Q: What does RPBE ΔSCF on r²SCAN+rVV10 geometries give for a surface Mo atom (bonded to 10 Mo, and to O of the adsorbate; 0.1 Å above the adsorbate-free surface's top heavy atom) beside intact adsorbed NO on bare Mo(110) slab (adsorbed at an areal density of 0.89/nm²)?
A: The BE(Mo 3d5/2) relative to the Fermi edge with single-line experimental calibration is 227.80 eV and the Mo 3d5/2 core-level shift with respect to the substrate line is -0.09 eV.